Calculated properties

formula & system & method & remark & total electron-impact ionization cross section at 100 eV [Å²] & total electron-impact ionization cross section at 200 eV [Å²] & total electron-impact ionization cross section at 500 eV [Å²] & total electron-impact ionization cross section at 1000 eV [Å²] \\
\hline
gaseous BH2(OiPr) & name: isopropoxyborane & binary-encounter-Bethe (BEB) theory on G0W0 levels//ωB97X-D3(BJ) & not checked against measurements & 12.4 & 9.92 & 5.86 & 3.56 \\
gaseous VOCl3 & name: trichlorooxovanadium & binary-encounter-Bethe (BEB) theory on G0W0 levels//ωB97X-D3(BJ) & not checked against measurements & 14.0 & 11.3 & 6.72 & 4.09 \\
gaseous SiCl3(NHMe) & name: trichloro(methylamino)silane & binary-encounter-Bethe (BEB) theory on G0W0 levels//ωB97X-D3(BJ) & not checked against measurements & 17.4 & 13.5 & 7.77 & 4.67 \\
gaseous WO2(OMe)2 & name: dimethoxodioxotungsten & binary-encounter-Bethe (BEB) theory on G0W0 levels//ωB97X-D3(BJ) & not checked against measurements & 16.8 & 14.1 & 8.66 & 5.35 \\